Computed values

DFT-LDA predicts that ordered Si0.5Ge0.5 [Imm2] (biaxially strained by -1.6% in the (001) plane) has a calculated band gap of 0.00 eV. Experimentally, Si0.5Ge0.5 (alloy, amorphous) has an optical gap of 1.45 eV (film, hydrogenated a-Si,Ge:H, about 50 at.% Ge, glow discharge, Tauc plot).
DFT (PBEsol) gives Ga3AlP2Sb2 [Pmm2] a volume of 24.2 Å³/atom.
rMS-RPBEl gives the La-Ru-Al compound LaRu2Al2 [I4/mmm] a volume of 19.2 Å³/atom.
DFT (PBEsol) gives Sr2SiSe5 [Cm] (in the Ba2SiSe5 lattice) a calculated band gap of 0.99 eV.
HSE06 hybrid DFT gives the bismuth aluminum oxide BiAlO3 [P4mm] a calculated smallest direct gap of 3.612 eV.
r2SCAN meta-GGA predicts that Ruddlesden–Popper K2SrTa2O7 (P = 3 GPa) (remark: without LO-TO splitting) has a highest zone-center phonon of 825 cm-1.
HSE06 hybrid DFT gives the cesium rubidium lanthanum oxide CsRbLa2O4 [P-6m2] (biaxially strained by +3% in the (0001) plane) a calculated smallest direct gap of 4.522 eV.
HISS gives the titanium tin sulfide TiSnS4 [P3m1] (-3% (0001) biaxial strain, out-of-plane dimension fixed) a calculated band gap of 1.25 eV.
r2SCAN meta-GGA predicts that KBaP [F-43m] (remark: doubtful) has a hole mass (harmonic mean over directions) of 1.333 m_e.
r2SCAN meta-GGA predicts that ordered Sn0.25Si0.125Ge0.625 [Cm] (biaxially strained by +1% in the (001) plane) has a lowest optical phonon at the zone centre (negative if imaginary) of 51.13 cm⁻¹.
r2SCAN meta-GGA predicts that L12 Ni3Al (biaxially strained by -0.8% in the (001) plane) has a magnetic moment of 0.22 μB/atom. Experiment gives unstrained Ni3Al (Pm-3m) a saturation moment per atom of 0.0563 μB (magnetization measurement).
mBEEF gives Cu2VS4 [P-42m] (+0.8% biaxial strain in the (001) plane) a density of states within about 0.2 eV of the Fermi level of 0.801 states/eV per atom.
DFT (PBEsol) predicts that the molybdenum indium gallium oxide Mo2InGaO6 [Pm] has a formation energy of -1.48 eV/atom.
DFT (PBEsol) predicts that Hf3Sn [Pm-3n] (on the lattice of Nb3Sn) (remark: without LO-TO splitting) has a highest zone-center phonon of 227 cm-1.
r2SCAN meta-GGA gives the cesium gold fluoride CsAuF6 [R-3] (biaxially strained by -2% in the (10-10) plane) an energy relative to the unstrained cell of 1.612 meV/atom and a mean in-plane stress, positive in tension of -0.757 GPa.
DFT-LDA predicts that the vanadium niobium boride V4NbB4 [I4/m] (in the V4NbC4 lattice) has a density of states within about 0.2 eV of the Fermi level of 0.496 states/eV per atom.
PET-OMat-S (machine-learned potential) predicts that B4PAs2Sb [Pmm2] (remark: without LO-TO splitting) has a highest zone-center phonon of 709 cm-1.
HSE06 hybrid DFT predicts that the Ta-Ru compound TaRu3 [P63/mmc] has a lowest optical phonon at the zone centre (negative if imaginary) of 67.00 cm⁻¹.
MS-PBEl predicts that SnPtS3Se [Cm] (remark: doubtful: it includes the strain energy of another functional's geometry) has a formation energy of -0.32 eV/atom.
DFT (PBEsol) predicts that Mn4Al3GaGe4 [I4mm] has a lowest optical phonon at the zone centre (negative if imaginary) of 82.61 cm⁻¹.
AFQMC gives ordered K0.5Li0.5F [R-3m] a cohesive energy of 3.903 eV/atom.
r2SCAN meta-GGA predicts that CsKPdICl3 [Pm] has a volume of 35.8 Å³/atom.
MACE-MPA-0 (machine-learned potential) gives the Hf-Zr-Pt-Ga compound HfZrPt2Ga4 [Amm2] (P = 12 GPa) (remark: without LO-TO splitting) a highest zone-center phonon of 266 cm-1.
AK13 gives the sodium calcium phosphide NaCaP [P4/nmm] a mean electronic relative permittivity of 4.292 and a long-wavelength refractive index (mean over directions) of 2.072.